Simulation summary

α-cristobalite SiO2(101) slab with 4.9 single Si–OH groups per square nanometer of surface, reaction O-H* + BF3 → O-BF2* + HF (first ligand exchange), 1.63 nm² cell by r2SCAN+rVV10 -> zero-point correction to the activation barrier (from the adsorbed state) -0.03 eV, zero-point correction to the transition-state energy (relative to the separated reactants) 0.03 eV, zero-point correction to the adsorption energy before reaction 0.05 eV, zero-point correction to the reaction energy (from the separated reactants to the separated products) -0.07 eV